{"formula": "amorphous SiO2 with 4.1 OH per 100 Å² of surface", "case": "reaction O-H* + Hf(MeCp)2Me2 → O-Hf(MeCp)2Me* + CH4 (Hf(MeCp)2Me2 = dimethylbis(methylcyclopentadienyl)hafnium) at a full inhibitor layer of (dimethylamino)trimethylsilane (bound by SiMe3(NMe2) + H* → SiC3H9* + C2H7N; 2.8 per nm²), A = 1.45 nm², P = 10 Pa", "xc": "transition-state theory on HSE06-D3(BJ)//r2SCAN+rVV10", "remark": "not checked against measurements; a spectator ligand has slipped on or left its metal; from a constrained structure, not a true saddle; one patch of a glass that a learned potential made; the slab has a lower form; with estimated vibrations", "log10 of the site-normalised net rate (s⁻¹) at 150 °C, parallel reactions not considered": -23.7, "log10 of the site-normalised net rate (s⁻¹) at 250 °C, parallel reactions not considered": -19.6, "log10 of the site-normalised net rate (s⁻¹) at 350 °C, parallel reactions not considered": -16.8}